Formula; Space group; Case; Theory; Remark; Result
tetragonal Pt7MnGe2; I4/mmm, no. 139; (1 0 0) slab, film thickness 5.9 Å; r2SCAN; -; "average nearest-neighbor distance 2.536 Å; slab thickness d between the centres of the outermost atoms 4.330 Å; separation of the closest pair of atoms 2.447 Å"
hexagonal GaScO3; P6_3/mmc, no. 194; (10-10) slab, film thickness 5.7 Å; PBEsol; -; "average nearest-neighbor distance 1.939 Å; slab thickness d between the centres of the outermost atoms 4.319 Å; separation of the closest pair of atoms 1.890 Å"
monoclinic Sc2STe2; Cm, no. 8; free-standing 2D crystal, 2L; r2SCAN+D3(BJ); -; "average nearest-neighbor distance 2.711 Å; thickness d from the bottommost to the topmost atom 17.17 Å; average interlayer spacing 9.915 Å"
Cu5NiPt4; -; (100)-oriented film, roughly 13 angstroms thick, using the ordered phase's crystallographic axes, outermost copper atoms replaced by cobalt; PBEsol; -; "average nearest-neighbor distance 2.511 Å; thickness d from the bottommost to the topmost atom 11.46 Å; separation between a replacement atom and the closest atom in the rest of the thin film 2.449 Å"
tetragonal BiInPt2Ti2; I-42d, no. 122; (1 1 0) slab, film thickness 6.6 Å; r2SCAN; -; "average nearest-neighbor distance 2.630 Å; slab thickness d between the centres of the outermost atoms 5.050 Å; separation of the closest pair of atoms 2.531 Å"
HgZnO2; I-42d; (110) surface, 8.8 Å film; r2SCAN; -; "average nearest-neighbor distance 1.937 Å; slab thickness d between the centres of the outermost atoms 8.382 Å; separation of the closest pair of atoms 1.830 Å"
BaIr2Sn2; I4/mmm; (101) surface, 8.3 Å film; r2SCAN; -; "average nearest-neighbor distance 2.686 Å; slab thickness d between the centres of the outermost atoms 7.635 Å; separation of the closest pair of atoms 2.509 Å"
tetragonal NiCu2AsS4; I-42m, no. 121; (1 0 0) slab, film thickness 13.0 Å; r2SCAN; -; "average nearest-neighbor distance 2.214 Å; slab thickness d between the centres of the outermost atoms 13.10 Å; separation of the closest pair of atoms 2.149 Å"
Mg3In2Ga; Cmmm; (010) surface, 13.6 Å film; r2SCAN; -; "average nearest-neighbor distance 2.989 Å; slab thickness d between the centres of the outermost atoms 11.64 Å; separation of the closest pair of atoms 2.913 Å"
tetragonal CuScMg2; I4/mmm, no. 139; (1 0 0) slab, film thickness 11.1 Å; r2SCAN; -; "average nearest-neighbor distance 2.764 Å; slab thickness d between the centres of the outermost atoms 9.042 Å; separation of the closest pair of atoms 2.587 Å"
Ir6NiGa5; -; (001) film, about 13 Å thick ({110} on the underlying cubic axes), with Cd for the outermost Ga; PBEsol; -; "average nearest-neighbor distance 2.534 Å; thickness d from the bottommost to the topmost atom 11.93 Å; separation between a replacement atom and the closest atom in the rest of the thin film 2.759 Å"
tetragonal Cu2CoSc3; P4/mmm, no. 123; (1 1 0) slab, film thickness 8.9 Å; r2SCAN; -; "average nearest-neighbor distance 2.638 Å; slab thickness d between the centres of the outermost atoms 6.920 Å; separation of the closest pair of atoms 2.585 Å"
tetragonal Fe2MnF8; I-42m, no. 121; (1 1 0) slab, film thickness 10.0 Å; HSE06; not the ground state; "average nearest-neighbor distance 1.898 Å; slab thickness d between the centres of the outermost atoms 10.08 Å; separation of the closest pair of atoms 1.762 Å"
trigonal HgSbP; P3m1, no. 156; (11-20) slab, film thickness 3.8 Å; PBEsol; -; "average nearest-neighbor distance 2.510 Å; slab thickness d between the centres of the outermost atoms 2.237 Å; separation of the closest pair of atoms 2.480 Å"
tetragonal Zn5SrBa4; P4/mmm, no. 123; (1 1 0) slab, film thickness 11.2 Å; r2SCAN; -; "average nearest-neighbor distance 3.324 Å; slab thickness d between the centres of the outermost atoms 8.825 Å; separation of the closest pair of atoms 3.211 Å"
PtNiZn3; C2/c; (001) surface, 8.6 Å film; r2SCAN; -; "average nearest-neighbor distance 2.540 Å; slab thickness d between the centres of the outermost atoms 6.801 Å; separation of the closest pair of atoms 2.461 Å"
Cs2NiPo2; Immm; (100) surface, 7.9 Å film; r2SCAN; -; "average nearest-neighbor distance 2.932 Å; slab thickness d between the centres of the outermost atoms 7.337 Å; separation of the closest pair of atoms 2.423 Å"
Fr2Se; -; (110)-oriented film, t ≈ 15 Å, outermost Fr atoms replaced with K; PBEsol; -; "average nearest-neighbor distance 3.463 Å; thickness d from the bottommost to the topmost atom 11.20 Å; separation between a replacement atom and the closest atom in the rest of the thin film 3.359 Å"
tetragonal Ag4ScY; P4/mmm, no. 123; (1 1 0) slab, film thickness 10.1 Å; r2SCAN; -; "average nearest-neighbor distance 2.898 Å; slab thickness d between the centres of the outermost atoms 8.062 Å; separation of the closest pair of atoms 2.844 Å"
orthorhombic CsBr3; Pnma, no. 62; (0 1 0) slab, film thickness 13.1 Å; r2SCAN; -; "average nearest-neighbor distance 2.818 Å; slab thickness d between the centres of the outermost atoms 10.12 Å; separation of the closest pair of atoms 2.504 Å"
rhombohedral CsICl6; R-3m, no. 166; (11-20) slab, film thickness 15.0 Å; HSE06; -; "average nearest-neighbor distance 2.616 Å; slab thickness d between the centres of the outermost atoms 13.85 Å; separation of the closest pair of atoms 2.445 Å"
tetragonal Al4PdY5; P4/mmm, no. 123; (1 1 0) slab, film thickness 7.5 Å; r2SCAN; -; "average nearest-neighbor distance 3.050 Å; slab thickness d between the centres of the outermost atoms 5.455 Å; separation of the closest pair of atoms 2.816 Å"
rhombohedral Co3Ge2; R-3m, no. 166; (10-11) slab, film thickness 4.2 Å; PBEsol; -; "average nearest-neighbor distance 2.366 Å; slab thickness d between the centres of the outermost atoms 3.333 Å; separation of the closest pair of atoms 2.346 Å"
trigonal Pt2RhMg3; P-3m1, no. 164; (10-10) slab, film thickness 11.4 Å; r2SCAN; -; "average nearest-neighbor distance 2.631 Å; slab thickness d between the centres of the outermost atoms 10.31 Å; separation of the closest pair of atoms 2.506 Å"